Calculated properties

| crystal | space group | system | functional | remark | result |
|---|---|---|---|---|---|
| trigonal NbWV2S8 | No. 156 | Y at the Nb position (Y(Nb)), substitution level 1/4 | HISS | - | cell spin magnetic moment 8.094 μ_B; largest on-site spin moment 1.187 μ_B |
| orthorhombic MoSeTe | No. 44 | As at the Se position (As(Se)) (site 2 of 2), substitution level 1/8 | rVV10 | - | substitution energy 1.22 eV |
| monoclinic Ba4AgGe | No. 15 | (001) surface plane, t_film = 6.2 Å | PBEsol | - | γ_surf 0.27 J m-2 |
| monoclinic Sr2Ni2As2N | No. 12 | Sn at the As position (Sn(As)), substitution level 1/8 | MACE-MPA-0 (machine-learned potential) | - | substitution energy 0.67 eV |
| hexagonal La3RhAg2In3 | No. 189 | (10-10) surface plane, t_film = 19.5 Å | r²SCAN | - | E_vac − E_F 2.68 eV |
| monoclinic Mg3LaY2Zn6In3 | No. 5 | - | MACE-MPA-0 (machine-learned potential) | - | polycrystalline shear modulus in the Voigt-Reuss-Hill approximation 31.75 GPa; Hill-averaged Young's modulus 81.39 GPa; maximum phonon frequency at Γ (simulation cell) 259.2 cm⁻¹; energy of mixing ΔE_mix (reference states: MgLaZn2In and MgYZn2In, both in space group F222) 1.391 meV/atom; ν (Hill average) 0.282; longitudinal acoustic velocity (polycrystalline average) 4.280 km/s |
| tetragonal SrAuBi2 | No. 129 | (100) surface plane, t_film = 7.1 Å | r2SCAN+SOC | doubtful: it includes the strain energy of another functional's geometry | γ_surf 0.50 J m-2 |
| Y2Sc3InN6 | Pmmm | Si substituting for In, 1 in 4 | PET-MAD-S 1.6 (machine-learned potential) | - | substitution energy -0.76 eV |
| tetragonal SrCuO2 | - | Ga at the Cu position (Ga(Cu)), substitution level 1/8 | r2SCAN+SOC | - | substitution energy -1.76 eV |
| trigonal Zr3TiSeTe7 | No. 156 | neutral Ti-on-Te antisite defect (Ti(Te)) (site 6 of 7), relative to the pure elements, supercell of 36 atoms | HSE06+D3(BJ) | doubtful: it includes the strain energy of another functional's geometry | defect formation energy 4.65 eV |
| cubic VIrCoAl | No. 216 | - | r²SCAN | - | theoretical band gap 0.00 eV |
| tetragonal Pt3PdNi4 | No. 99 | (110) surface plane, t_film = 5.7 Å | MACE-MPA-0 (machine-learned potential) | - | γ_surf 1.92 J m-2 |
| hexagonal Hf4ZnInN2 | No. 187 | neutral Hf vacancy (V(Hf)) (site 2 of 2), 32 atoms per supercell | r²SCAN | - | mean radial shift ⟨Δr⟩ of the defect's first neighbours (negative if inward) 0.124 angstrom; largest atomic shift in the host crystal 0.125 angstrom |
| InGa4ScN6 | Pmm2 | - | PBEsol | - | electron effective mass m* 0.20 m_e |
| triclinic Ru6Co8CuAg | No. 1 | - | PBEsol | - | theoretical density 10.76 g/cc; mean nearest-neighbor separation 2.465 angstrom; unit-cell parameter a 4.930 angstrom; b lattice parameter 5.258 angstrom; length of lattice vector c 7.839 angstrom; average nearest-neighbor distance around Ag (CN = 12) 2.648 angstrom |
| hexagonal Ti3InN2 | No. 194 | neutral N vacancy (V(N)), 48 atoms per supercell | r²SCAN | - | mean radial shift ⟨Δr⟩ of the defect's first neighbours (negative if inward) 0.050 angstrom; largest atomic shift in the host crystal 0.064 angstrom |
| rhombohedral MgSc2Hf | No. 166 | neutral Hf vacancy (V(Hf)), 36 atoms per supercell | r²SCAN | - | mean radial shift ⟨Δr⟩ of the defect's first neighbours (negative if inward) 0.045 angstrom; largest atomic shift in the host crystal 0.114 angstrom |
| monoclinic In2NP | No. 8 | Si at the P position (Si(P)) (site 3 of 3), substitution level 1/9 | r2SCAN-L | - | theoretical highest occupied to lowest unoccupied eigenvalue gap 0.000 eV |
| monoclinic Mo2VSe6 | No. 8 | neutral Se vacancy (Vac(Se)) (site 5 of 6), 27 atoms per supercell | r2SCAN+rVV10 | - | mean radial shift ⟨Δr⟩ of the defect's first neighbours (negative if inward) 0.193 angstrom; largest atomic shift in the host crystal 0.477 angstrom |
| Sr2Pd5Au5 | Pmmm | Ca substituting for Sr (next to 6 Au and 12 Pd), 1 in 4 | HSE06 | - | electronic DOS in a window of about ±0.4 eV centered on the Fermi energy 0.266 states/eV per atom |
| trigonal HgAsP | No. 156 | (11-20) surface plane, t_film = 5.2 Å | mBEEF | - | EA 3.82 eV |
| hexagonal PdNi5 | No. 189 | - | HSE12s | - | theoretical band gap 0.00 eV |
| Cs2AgPbCl6 | Fm-3m | - | SevenNet-0 (machine-learned potential) | - | longitudinal acoustic velocity (polycrystalline average) 2.673 km/s; isotropic aggregate V_S 1.185 km/s; Debye temperature Θ_D from the average sound velocity 124.6 K |
| tetragonal Nb2PtPd9 | No. 123 | In at the Pd position (In(Pd)) (site 3 of 4), substitution level 1/18 | MS2 | doubtful: it includes the strain energy of another functional's geometry | substitution energy 1.39 eV |